DFT results

cubic IrBiS (space group P2_13) by r2SCAN → energy above hull 0.0 meV/atom, cohesive energy 4.46 eV/atom, density 12.16 g/cm³, formation energy with spin-orbit coupling -0.298 eV/atom [experiment: density = 12.41 g/cm³ (pyrite type, 298 K, ordered, X-ray density)]